Simulation summary

Q: What does EV93 give for AuBe5-type Cu5Gd?
A: The DOS within ~0.4 eV of EF is 0.477 states/eV per atom, the spin polarization P close to the Fermi level is -7.87 % and the maximum atom-resolved spin moment is 6.805 Bohr magnetons.

Task: estimate the HSE12s result for tetragonal Au4PtY5 (space group P4/mmm).
Answer: DOS within ~0.2 eV of EF 0.491 states/eV per atom

Task: estimate the LDA result for tetragonal HfZnCu2S4 (space group P-42m).
Answer: stiffness matrix element C44 22.26 GPa, Poisson's ratio (Hill) 0.406, longitudinal wave velocity of the polycrystalline aggregate 4.754 km/s, transverse sound velocity vt of the polycrystalline aggregate 1.895 km/s and Debye temperature from elastic wave velocities 241.0 K

Q: What does BLYP give for Mg-site Ag in half-Heusler NiMgSb (1 out of 8) (remark: doubtful: it includes the strain energy of another functional's geometry)?
A: The ΔE_sub is 1.48 eV.

Q: What does r²SCAN give for a neutral Al vacancy (site 1 of 4) in Mo3Cu4Al4 (space group Cm) (33-atom cell)?
A: The DOS within ~0.4 eV of EF is 0.526 states/eV per atom.

Q: What does PBEsol give for a (110) slab of tetragonal Rh3MnTi4 (space group P4/mmm) (4.2 Å slab)?
A: The specific surface energy is 2.24 J/m².

Task: estimate the r²SCAN result for cubic Fe3Ge (space group Pm-3m).
Answer: DOS within ~0.4 eV of EF 0.466 states/eV per atom, spin polarization P close to the Fermi level -4.43 %, isotropic shear modulus μ (Hill approximation) 72.99 GPa, Young's modulus (Voigt–Reuss–Hill average) 190.8 GPa, stiffness matrix element C11 217.0 GPa and stiffness matrix element C12 138.5 GPa

Task: estimate the optB88-vdW result for Ir-site Mo in L12 Ir3Ti (space group Pm-3m) (1 out of 24).
Answer: DOS within ~0.4 eV of EF 0.758 states/eV per atom

Q: What does LDA give for the (110) surface of Cd3HgO4 (space group Pmn21) (9.6 Å film)?
A: The CBM depth below vacuum is 5.79 eV.

Task: estimate the PBEsol+SOC result for a (110) slab of cubic GaAu2Zr (space group Fm-3m) (7.0 Å slab).
Answer: work function φ 4.49 eV

Task: estimate the HSE06 result for a (001)-oriented slab of CoTi (about 8 Å thick, with iridium in place of the outermost cobalt).
Answer: computed VBM–CBM gap 0.00 eV

Task: estimate the r²SCAN result for Br-site S in tetragonal ordered LiCl0.5Br0.5 (space group P-4m2) (1 out of 8).
Answer: net spin magnetic moment per cell 0.999 Bohr magnetons and maximum atom-resolved spin moment 0.492 Bohr magnetons

Q: What does r²SCAN give for a (100) slab of orthorhombic MoZrGe (space group Pnma) (10.5 Å slab)?
A: The work function φ is 3.01 eV.

Q: What does HSE06 give for a neutral O vacancy in YAgPd6O8 (space group Pm-3) (32-atom cell, from the pure elements) (remark: doubtful: it includes the strain energy of another functional's geometry)?
A: The formation enthalpy is 2.93 eV.

Q: What does r²SCAN give for Ag-site Pb (next to 4 Ag, 5 Al and 4 Cu) in tetragonal Al3CuAg3 (space group I4mm) (1 out of 15)?
A: The ΔE_sub is 1.59 eV.

Q: What does HSE06 give for a (11-20) slab of rhombohedral ordered InAs0.2Sb0.8 (space group R-3m) (4.2 Å slab) (remark: doubtful: it includes the strain energy of another functional's geometry)?
A: The specific surface energy is 0.23 J/m².